Calculated properties

1. PbY2O2 (space group I4/mmm), (102) slab: r2SCAN surface energy γ 0.86 J m-2
2. B2 ZrRh, (221) slab: r2SCAN surface energy γ 1.65 J m-2
3. Ba3Sb4 (space group Fdd2), (010) slab: r²SCAN+rVV10 surface energy γ 0.51 J m-2
4. potassium strontium vanadate (KSrVO4) (space group Pnma), (111) slab: r2SCAN surface energy γ 0.62 J m-2
5. Nb14S5 (space group Pnma), (103) slab: PBEsol surface energy γ 1.94 J m-2
6. CuGa5Se8 (space group C2), (100) surface: r²SCAN+rVV10 surface energy γ 0.60 J m-2
7. Sc3Si5 (space group P-62m), (11-21) surface: r2SCAN surface energy γ 1.11 J m-2
8. Ta3B2 (space group P4/mbm), (310) surface: r2SCAN surface energy γ 3.68 J m-2
9. BiZrO4 (space group P-1), (001) surface: r2SCAN surface energy γ 0.85 J m-2
10. CaYO(BO3) (space group Pnma), (110) slab: r²SCAN+rVV10 surface energy γ 1.06 J m-2
11. VBO4 (space group I-4), (100) slab: r2SCAN surface energy γ 0.27 J m-2
12. As2Se6S (space group C2/m), (40-1) slab: r²SCAN+D4 surface energy γ 0.27 J m-2
13. Hf2N2S (space group P-3m1), (01-13) surface: r²SCAN+rVV10 surface energy γ 1.62 J m-2
14. CaPbSnO3 (space group Pnma), (001) surface: r2SCAN surface energy γ 0.45 J m-2
15. eta2-CuAl (space group C2/m), (40-1) slab: PBEsol surface energy γ 1.54 J m-2
16. Sc(NH3)Cl3 (space group P-1), (1-10) slab: r2SCAN surface energy γ 0.11 J m-2
17. hexagonal copper(II) selenide, (11-20) slab: r2SCAN (remark: perhaps lowered by a distortion) surface energy γ 0.36 J m-2
18. Ba7VO2(O2)7 (space group Cm), (20-1) slab: r2SCAN (remark: may be polar) surface energy γ 0.30 J m-2
19. Ba8PbZn15O24 (space group Fmm2), (110) slab: r2SCAN surface energy γ 1.00 J m-2
20. Ti7SiO16 (space group Pc), (100) slab: r2SCAN surface energy γ 1.09 J m-2
21. Rb16PbHg7F32 (space group P4/mmm), (210) surface: r2SCAN (remark: perhaps lowered by a distortion) surface energy γ 0.24 J m-2
22. Ti4NiAg (space group P4/mmm), (001) surface: r2SCAN surface energy γ 1.39 J m-2
23. ZrTi3 (space group P63/mmc), (20-21) slab: PBEsol surface energy γ 1.97 J m-2
24. Ag2HgSiSe2S2 (space group C2), (100) slab: r2SCAN surface energy γ 0.26 J m-2
25. Ta2VS6 (space group Cm), (011) slab: r²SCAN+rVV10 surface energy γ 0.72 J m-2
26. Rb2GeSe3 (space group C2/m), (010) slab: r²SCAN+rVV10 surface energy γ 0.23 J m-2
27. CsNd2CuSe4 (space group Cmcm), (130) surface: r2SCAN surface energy γ 0.37 J m-2
28. ScAsS (space group Pnma), (100) slab: r2SCAN surface energy γ 0.60 J m-2
29. CsAlSe2 (space group C2/c), (001) slab: r²SCAN+rVV10 surface energy γ 0.28 J m-2
30. Sr24CrHf5O36 (space group P-3), (010) slab: r2SCAN surface energy γ 1.05 J m-2
31. zinc aluminum telluride (ZnAl2Te4) (space group I-4), (101) slab: r²SCAN+rVV10 (remark: may be polar) surface energy γ 0.52 J m-2
32. Y2Zr3Ge4 (space group P21/c), (30-2) surface: r²SCAN+rVV10 surface energy γ 1.79 J m-2